Computed values

Formula & System & Theory & Remark & Result \\
\hline
shorted MIM structure of (001)-oriented P4mm BaTiO3 with (110)-oriented, oxygen-terminated IrO2 plates & 11 cation planes thick, ending in BaO, rutile IrO2 strained to fit the film, single domain, polarity named as it started, planes counted from the interface that the polarization points away from & r2SCAN+rVV10 & not checked against measurements; the film didn't stay uniform, so its phase and any polarization are only the starting ones; an interface reacted & N(EF) in cation plane 7 2e-06 per eV per cation; N(EF) in cation plane 8 0.00017 per eV per cation; N(EF) in cation plane 9 0.00015 per eV per cation; N(EF) in cation plane 10 0.0035 per eV per cation; N(EF) in cation plane 11 0.019 per eV per cation \\
amorphous Ta2O5 with 4.7 OH per nm² & O atom (in C4H10AlO; bonded to C and Al; accepting an H bond from O) of the adsorbed product of the step O-H* + AlMe2(OiPr) → O-AlMe(OiPr)* + CH4, coverage 0.79 per nm² & HSE06 ΔSCF on r2SCAN+rVV10 geometries & its lab check passed, but had no case like this; one small patch, and a learned potential made the glass; the surface is metastable, as it has a lower form; the product may have lower forms & EB(O 1s) (adsorbate-free surface E_vac = 0, calibrated to one experimental line) 535.65 eV; EB(O 1s) − EB(substrate O 1s) 0.33 eV \\
near-interface C_O in an a-HfO2/a-InGaZnO4 stack & 6.7 Å into the amorphous InGaZnO4 from interface 1 & HSE06 & one site in one model; a metastable level; a nearby site is lower; a lower state of another sort isn't counted; includes a wider rearrangement of the stack; this method missed its lab check & thermodynamic transition level ε(+3/+2) relative to the valence band maximum of amorphous InGaZnO4 1.12 eV \\
amorphous La2O3 & reaction La-O + HBr → La-Br + H-O of one molecule with one La-O bond, at one 2.36 Å bond picked for a low product, with the attacked La bonded to 6 O, and the leaving O to 3 La at angles of 105° and 114° to the bond & PBE0-D3(BJ) on r2SCAN+rVV10 geometries & the same calculation in r2SCAN+rVV10 missed its lab check on reaction energies; a learned potential made the glass; other bonds change too; the search is unsure in glasses with a metal; the molecule falls apart with no barrier; the attacked bond doesn't fully break & ΔrE relative to the infinitely separated molecule and glass, negative if exoergic -3.05 eV \\